DFT results

crystal, system, theory, remark, result
a-InZnO (In:Zn = 1:5), "Zn atom (bonded to 4 O; 2.32 Å from the defect) at two interstitial H from a split H2 (charge 0; as one H on metal and a hydroxyl; the metals nearest to either H are Zn at 1.7 Å, Zn at 1.7 Å, Zn at 2.3 Å, Zn at 2.4 Å and Zn at 2.6 Å)", LAK on r²SCAN geometries, such values missed their lab check; a learned potential made the glass, quadrupole coupling C_Q of ⁶⁷Zn -16.2 MHz
amorphous Ga-Zn oxide (Ga:Zn = 1:5), "Zn atom (bonded to 4 O; 2.52 Å from the defect) at interstitial H (charge -1; as a hydroxyl; nearest metals Zn at 2.5 Å, Zn at 2.6 Å, Zn at 2.7 Å, Zn at 2.8 Å and Zn at 2.9 Å)", HSE06 on r²SCAN geometries, "such values missed their lab check; a learned potential made the glass; metals trap two of the electrons, and in HSE06 such forms are almost never as stable as charge +1; includes a lasting rearrangement of the glass", quadrupole coupling C_Q of ⁶⁷Zn 29.0 MHz
a-InZnO (In:Zn = 5:1), "Zn atom (bonded to 4 O; 3.55 Å from the defect) at an O vacancy (charge 0; the missing O was bonded to 3 In; nearest metals In at 1.8 Å, In at 1.9 Å, In at 2.2 Å, Zn at 3.4 Å and Zn at 3.5 Å)", HSE06 on r²SCAN geometries, such values missed their lab check; a learned potential made the glass; it may ionize in a larger cell; includes a lasting rearrangement of the glass, quadrupole coupling C_Q of ⁶⁷Zn 37.9 MHz
a-GaZnO (Ga:Zn = 1:2), "Zn atom (bonded to 5 O; 3.91 Å from the defect) at an O vacancy holding one H (charge -1; as H on metal; the missing O was bonded to 1 Ga and 3 Zn; nearest metals Ga at 1.7 Å, Zn at 1.9 Å, Zn at 2.1 Å, Zn at 2.3 Å and Ga at 3.5 Å)", LAK on r²SCAN geometries, "such values missed their lab check; a learned potential made the glass; metals trap two of the electrons, and in HSE06 such forms are almost never as stable as charge +1", quadrupole coupling C_Q of ⁶⁷Zn 23.0 MHz
amorphous In-Zn oxide (In:Zn = 1:2), "Zn atom (bonded to 4 O; 3.08 Å from the defect) at an O vacancy (charge +2; the missing O was bonded to 4 Zn; nearest metals Zn at 2.0 Å, Zn at 2.4 Å, Zn at 2.8 Å, Zn at 2.8 Å and Zn at 3.1 Å)", r²SCAN, such values missed their lab check; a learned potential made the glass; includes a lasting rearrangement of the glass, quadrupole coupling C_Q of ⁶⁷Zn 15.2 MHz; field-gradient asymmetry η 0.36
a-InZnO (In:Zn = 2:1), "Zn atom (bonded to 4 O; 3.17 Å from the defect) at interstitial H (charge +1; as a hydroxyl; nearest metals In at 2.6 Å, In at 2.6 Å, In at 2.7 Å, Zn at 2.8 Å and Zn at 2.9 Å)", r²SCAN, such values missed their lab check; a learned potential made the glass, quadrupole coupling C_Q of ⁶⁷Zn 8.0 MHz; field-gradient asymmetry η 0.83
amorphous In-Ga-Zn oxide (In:Ga:Zn = 2:1:3), "Zn atom (bonded to 4 O at 1.89 to 2.05 Å), defect-free, quenched sample 5", HSE06 on r²SCAN geometries, such values missed their lab check; a learned potential made the glass, quadrupole coupling C_Q of ⁶⁷Zn 21.7 MHz
amorphous In-Ga-Zn oxide (In:Ga:Zn = 1:1:4), "Zn atom (bonded to 5 O; to 4 O without the defect; 3.79 Å from the defect) at an O vacancy with one H 4.2 Å away (charge -1; as H on metal; the missing O was bonded to 1 In and 3 Zn; the metals nearest to the vacant site are Ga at 1.5 Å, In at 1.8 Å, Zn at 2.5 Å, Zn at 2.6 Å and Zn at 3.3 Å)", LAK on r²SCAN geometries, "such values missed their lab check; a learned potential made the glass; metals trap two of the electrons, and in HSE06 such forms are almost never as stable as charge +1", quadrupole coupling C_Q of ⁶⁷Zn 16.3 MHz
amorphous 1:3:6 indium-gallium-zinc oxide, "Zn atom (bonded to 5 O; 3.50 Å from the defect) at interstitial H (charge -1; as a hydroxyl; nearest metals Zn at 2.3 Å, Zn at 2.3 Å, Zn at 2.6 Å, Zn at 2.7 Å and In at 2.8 Å)", LAK on r²SCAN geometries, "such values missed their lab check; a learned potential made the glass; metals trap two of the electrons, and in HSE06 such forms are almost never as stable as charge +1; the sign means little, as η is near 1", quadrupole coupling C_Q of ⁶⁷Zn 5.3 MHz
amorphous 2:1:2 indium-gallium-zinc oxide, "Zn atom (bonded to 5 O; 2.79 Å from the defect) at an O vacancy holding one H (charge +1; as H on metal; the missing O was bonded to 2 Ga and 1 Zn; nearest metals Ga at 1.7 Å, Zn at 2.1 Å, Ga at 2.8 Å, Zn at 2.9 Å and In at 3.4 Å)", LAK on r²SCAN geometries, such values missed their lab check; a learned potential made the glass; includes a lasting rearrangement of the glass, quadrupole coupling C_Q of ⁶⁷Zn -22.3 MHz
a-InZnO (In:Zn = 1:1), "Zn atom (bonded to 4 O; 3.69 Å from the defect) at an O vacancy with one H 2.2 Å away (charge -1; as H on metal; the missing O was bonded to 2 In and 1 Zn; the metals nearest to the vacant site are In at 1.6 Å, In at 1.8 Å, Zn at 2.3 Å, In at 3.2 Å and In at 3.3 Å)", HSE06 on r²SCAN geometries, "such values missed their lab check; a learned potential made the glass; the structure isn't a minimum in HSE06; it may ionize in a larger cell; metals trap two of the electrons, and in HSE06 such forms are almost never as stable as charge +1", quadrupole coupling C_Q of ⁶⁷Zn -21.0 MHz
a-GaZnO (Ga:Zn = 2:1), "Zn atom (bonded to 4 O; 3.30 Å from the defect) at an O vacancy with one H 3.4 Å away (charge +1; as H on metal; the missing O was bonded to 2 Ga and 1 Zn; the metals nearest to the vacant site are Ga at 1.7 Å, Ga at 2.0 Å, Zn at 2.1 Å, Ga at 3.3 Å and Zn at 3.4 Å)", HSE06 on r²SCAN geometries, such values missed their lab check; a learned potential made the glass, quadrupole coupling C_Q of ⁶⁷Zn 16.0 MHz
a-GaZnO (Ga:Zn = 1:1), "Zn atom (bonded to 4 O at 1.88 to 2.01 Å), non-defective cell, melt-quench realization 3", HSE06 on r²SCAN geometries, such values missed their lab check; a learned potential made the glass, quadrupole coupling C_Q of ⁶⁷Zn -18.7 MHz
amorphous 3:1:2 indium-gallium-zinc oxide, "Zn atom (bonded to 4 O; 3.25 Å from the defect) at an O vacancy holding one H (charge +1; as H on metal; the missing O was bonded to 1 In and 2 Zn; nearest metals Zn at 1.9 Å, Zn at 2.0 Å, In at 2.1 Å, In at 3.3 Å and Ga at 3.4 Å)", HSE06 on r²SCAN geometries, such values missed their lab check; a learned potential made the glass, quadrupole coupling C_Q of ⁶⁷Zn -33.1 MHz
amorphous 10:1:1 indium-gallium-zinc oxide, "Zn atom (bonded to 4 O; 3.53 Å from the defect) at an O vacancy holding one H (charge +1; as H on metal; the missing O was bonded to 3 In and 1 Zn; nearest metals In at 2.2 Å, In at 2.3 Å, Zn at 2.7 Å, In at 2.7 Å and Zn at 3.6 Å)", r²SCAN, such values missed their lab check; a learned potential made the glass, quadrupole coupling C_Q of ⁶⁷Zn 20.3 MHz; field-gradient asymmetry η 0.57
amorphous In-Ga-Zn oxide (In:Ga:Zn = 3:1:1), "Zn atom (bonded to 4 O at 1.96 to 2.00 Å), defect-free, quenched sample 8", HSE06 on r²SCAN geometries, such values missed their lab check; a learned potential made the glass, quadrupole coupling C_Q of ⁶⁷Zn 13.4 MHz
amorphous 1:3:2 indium-gallium-zinc oxide, "Zn atom (bonded to 4 O; 2.43 Å from the defect) at interstitial H (charge -1; as a hydroxyl; nearest metals Zn at 2.4 Å, Ga at 2.4 Å, In at 2.7 Å, Zn at 2.8 Å and Zn at 2.8 Å)", HSE06 on r²SCAN geometries, "such values missed their lab check; a learned potential made the glass; metals trap two of the electrons, and in HSE06 such forms are almost never as stable as charge +1", quadrupole coupling C_Q of ⁶⁷Zn -29.9 MHz
amorphous 5:1:3 indium-gallium-zinc oxide, "Zn atom (bonded to 4 O at 1.89 to 2.15 Å), non-defective cell, melt-quench realization 6", HSE06 on r²SCAN geometries, such values missed their lab check; a learned potential made the glass, quadrupole coupling C_Q of ⁶⁷Zn -25.6 MHz
a-InZnO (In:Zn = 1:3), "Zn atom (bonded to 4 O at 1.87 to 2.03 Å), non-defective cell, melt-quench realization 7", r²SCAN, such values missed their lab check; a learned potential made the glass, quadrupole coupling C_Q of ⁶⁷Zn -22.5 MHz; field-gradient asymmetry η 0.62